{"compound": "Cd2MgS2Te", "space_group": "P3m1", "method": "DFT-PBEsol", "ΔH_f [eV per atom]": -0.73}
{"compound": "barium magnesium phosphide (BaMg5P4)", "space_group": "P-3m1", "method": "DFT-PBEsol", "frequency of the lowest Γ-point optical mode (negative values denote imaginary frequencies) [cm^-1]": 74.72, "ε_∞ (isotropic average)": 9.165, "orientationally averaged refractive index in the long-wavelength limit": 3.027}
{"compound": "CdInGaSe2Te2", "space_group": "C2", "system": "+2.4% uniaxial strain along [001], other dimensions held", "method": "DFT-r2SCAN", "remark": "without LO-TO splitting", "highest optical phonon frequency at Γ [cm^-1]": 234}
{"compound": "Sr2Ni3P4", "space_group": "P-4m2", "system": "on the lattice of Ca2Ni3P4", "method": "OFR2", "mean density of states in a window of roughly ±0.2 eV centred on E_F [states/eV per atom]": 0.465}
{"compound": "zinc-blende SiGe", "space_group": "F-43m", "system": "+1% biaxial strain in the (110) plane", "method": "DFT (LDA)", "energy relative to the unstrained structure [meV atom⁻¹]": 2.417, "average in-plane stress (tensile positive) [GPa]": 1.862}
{"compound": "hafnium tin platinum selenide (HfSnPtSe6)", "space_group": "R3", "method": "PET-OMat-S+D3(BJ) (machine-learned potential)", "frequency of the lowest Γ-point optical mode (negative values denote imaginary frequencies) [cm^-1]": 32.45}
{"compound": "TiIrPtNi intermetallic", "space_group": "Pmmm", "method": "LAK", "mean density of states in a window of roughly ±0.2 eV centred on E_F [states/eV per atom]": 0.743, "mean Fermi velocity ⟨v_F⟩ [10⁵ m/s]": 2.862}
{"compound": "BaMg intermetallic", "space_group": "Cmcm", "method": "r2SCAN+SOC", "remark": "doubtful: it relaxed to a cell whose proportions differ from the given one's by over 8%", "calculated E_g [eV]": 0.00}
{"compound": "germanium ditelluride", "space_group": "P-3m1", "method": "DFT (LDA)", "remark": "doubtful", "mean Fermi velocity ⟨v_F⟩ [10⁵ m/s]": 10.20}
{"compound": "calcium nickel carbide (CaNiC2)", "space_group": "Amm2", "method": "DFT-r2SCAN", "cell parameter a [Å]": 3.674, "b lattice parameter [Å]": 4.517, "unit-cell edge length c [Å]": 6.001, "ρ [g cm⁻³]": 4.096, "average nearest-neighbor distance [Å]": 1.826}
{"compound": "Ba4CuAu3", "space_group": "P-6m2", "method": "PET-OMAD-S (machine-learned potential)", "volume per atom [Å³ per atom]": 37.7}
{"compound": "TaTi2C2N", "space_group": "P3m1", "method": "SCAN", "mean density of states in a window of roughly ±0.2 eV centred on E_F [states/eV per atom]": 0.315}